{"formula": "the transition state of the gas-phase oxygen transfer RhCl(PF3) + N2O → RhOCl(PF3) + N2", "case": "triplet path", "xc": "ωB97X-D3(BJ)", "distance between the N and O atoms of the bond being broken [angstrom]": 1.26, "breaking-bond N-O MBO": 1.13, "d(Rh–O) of the forming bond [angstrom]": 2.10, "Rh–O Mayer bond order (forming bond)": 0.42}
{"formula": "reactant complex of the gas-phase oxygen transfer PtCl2(CO) + N2O → PtOCl2(CO) + N2", "case": "multiplicity = 1", "xc": "ωB97X-D3(BJ)", "d(N–O) for the bond broken by the reaction [angstrom]": 1.21, "Mayer bond index of the N-O bond that the reaction cleaves": 1.41, "r(Pt–O) for the bond made in the reaction [angstrom]": 2.19, "Mayer bond order of the Pt–O bond formed in the reaction": 0.24}
{"formula": "elemental rhodium (Rh)", "sg": "Fm-3m", "case": "N-O interstitial pair, supercell size: 108 sites", "xc": "r²SCAN", "N–O distance in the lowest-energy configuration found [angstrom]": 3.20}
{"formula": "transition state of the gas-phase oxygen transfer Ir(acac)(CO)2 + N2O → IrO(acac)(CO)2 + N2", "case": "singlet path, step 2 of 2; acac: acetylacetonate", "xc": "ωB97X-D3(BJ)", "d(N–O) for the bond broken by the reaction [angstrom]": 1.62, "Mayer bond index of the N-O bond that the reaction cleaves": 0.58, "r(Ir–O) for the bond made in the reaction [angstrom]": 2.19, "Mayer bond order of the Ir–O bond formed in the reaction": 0.53}
{"formula": "the transition state of the gas-phase oxygen transfer Rh(acac)(CO) + N2O → RhO(acac)(CO) + N2", "case": "triplet path; acac: acetylacetonate", "xc": "ωB97X-D3(BJ)", "distance between the N and O atoms of the bond being broken [angstrom]": 1.32, "breaking-bond N-O MBO": 1.11, "d(Rh–O) of the forming bond [angstrom]": 2.15, "Rh–O Mayer bond order (forming bond)": 0.54}
{"formula": "product complex of the gas-phase oxygen transfer Ru(PhEt) + N2O → RuO(PhEt) + N2", "case": "triplet; PhEt: ethylbenzene", "xc": "ωB97X-D3(BJ)", "d(N–O) for the bond broken by the reaction [angstrom]": 2.69, "Mayer bond index of the N-O bond that the reaction cleaves": 0.00, "r(Ru–O) for the bond made in the reaction [angstrom]": 1.77, "Mayer bond order of the Ru–O bond formed in the reaction": 1.50}
{"formula": "the reactant complex of the gas-phase oxygen transfer CuCl + N2O → CuOCl + N2", "case": "singlet", "xc": "ωB97X-D3(BJ)", "d(N–O) for the bond broken by the reaction [angstrom]": 1.17, "Mayer bond index of the N-O bond that the reaction cleaves": 1.88, "r(Cu–O) for the bond made in the reaction [angstrom]": 4.16, "Mayer bond order of the Cu–O bond formed in the reaction": 0.02}
{"formula": "gaseous NOI", "case": "name: iodooxonitrogen", "xc": "ωB97X-D3(BJ)", "interatomic distance d(N-O) [angstrom]": 1.133, "interatomic distance d(N-I) [angstrom]": 2.295, "angle subtended at N by I and O [degrees]": 115}
{"formula": "the gas-phase oxygen transfer Ru(PhEt) + N2O → RuO(PhEt) + N2", "case": "PhEt: ethylbenzene", "xc": "ωB97X-D3(BJ)", "d(N–O) of the reacting bond in the second reactant [angstrom]": 1.18, "Mayer bond index for the N-O bond that reacts in the second reactant": 1.74, "N Hirshfeld charge (reaction site, second reactant) [e]": 0.22}
{"formula": "reactant complex of the gas-phase oxygen transfer Co(CO)3 + N2O → CoO(CO)3 + N2", "case": "multiplicity = 2", "xc": "ωB97X-D3(BJ)", "remark": "spin-contaminated", "d(N–O) for the bond broken by the reaction [angstrom]": 1.18, "Mayer bond index of the N-O bond that the reaction cleaves": 1.87, "r(Co–O) for the bond made in the reaction [angstrom]": 4.28, "Mayer bond order of the Co–O bond formed in the reaction": 0.00}
{"formula": "transition state of the gas-phase oxygen transfer Ru(chd)(CO)2 + N2O → RuO(chd)(CO)2 + N2", "case": "singlet path; chd: 1,3-cyclohexadiene", "xc": "ωB97X-D3(BJ)", "distance between the N and O atoms of the bond being broken [angstrom]": 1.58, "breaking-bond N-O MBO": 0.62, "d(Ru–O) of the forming bond [angstrom]": 2.01, "Ru–O Mayer bond order (forming bond)": 0.66}